Calculated properties

- Ba₂Pd₃CuGa₄ (P-4m2): r2SCAN interband contribution to ε_2 at 0.5 eV 79, interband contribution to ε_2 at 0.75 eV 50, interband contribution to ε_2 at 1 eV 33, interband contribution to ε_2 at 1.25 eV 27, interband contribution to ε_2 at 1.5 eV 26, interband contribution to ε_2 at 2 eV 15
- YbNiIn2 (Cmcm): r2SCAN interband contribution to ε_2 at 3 eV 14, interband contribution to ε_2 at 5 eV 6.4
- Mg₂Ge (Pnma): r2SCAN interband contribution to ε_2 at 3 eV 31, interband contribution to ε_2 at 5 eV 5.6
- NbW5 (Cmmm): r2SCAN interband contribution to ε_2 at 3 eV 20, interband contribution to ε_2 at 5 eV 21
- Zr₃AuC (Cmcm): r2SCAN interband contribution to ε_2 at 3 eV 9.8, interband contribution to ε_2 at 5 eV 8.5
- Hg₄Te₂SeS (I-42m): r2SCAN+rVV10 interband contribution to ε_2 at 0.5 eV 4.7, interband contribution to ε_2 at 0.75 eV 4.5, interband contribution to ε_2 at 1 eV 4.4, interband contribution to ε_2 at 1.25 eV 4.5, interband contribution to ε_2 at 1.5 eV 5.1, interband contribution to ε_2 at 2 eV 8.5
- Zr2GeSiSe2 (P-4m2): r2SCAN interband contribution to ε_2 at 0.5 eV 59, interband contribution to ε_2 at 0.75 eV 13, interband contribution to ε_2 at 1 eV 9.9, interband contribution to ε_2 at 1.25 eV 13, interband contribution to ε_2 at 1.5 eV 12, interband contribution to ε_2 at 2 eV 12
- TiFeAs (P4/nmm): r2SCAN interband contribution to ε_2 at 0.5 eV 47, interband contribution to ε_2 at 0.75 eV 56, interband contribution to ε_2 at 1 eV 50, interband contribution to ε_2 at 1.25 eV 42, interband contribution to ε_2 at 1.5 eV 36, interband contribution to ε_2 at 2 eV 23
- Zr₂Ir₂Ga (C2/c): r2SCAN interband contribution to ε_2 at 3 eV 18, interband contribution to ε_2 at 5 eV 10
- BaAlF₆ (R-3m): r2SCAN interband contribution to ε_2 at 0.5 eV 7.8, interband contribution to ε_2 at 0.75 eV 3.8, interband contribution to ε_2 at 1 eV 2.6, interband contribution to ε_2 at 1.25 eV 1.0, interband contribution to ε_2 at 1.5 eV 0.40, interband contribution to ε_2 at 2 eV 0.12
- Sr₂AgSn₃ (Cm): r2SCAN interband contribution to ε_2 at 0.5 eV 35, interband contribution to ε_2 at 0.75 eV 27, interband contribution to ε_2 at 1 eV 30, interband contribution to ε_2 at 1.25 eV 26, interband contribution to ε_2 at 1.5 eV 23, interband contribution to ε_2 at 2 eV 20
- Sr₂Ir₂Ga (C2/c): r2SCAN interband contribution to ε_2 at 3 eV 12, interband contribution to ε_2 at 5 eV 5.3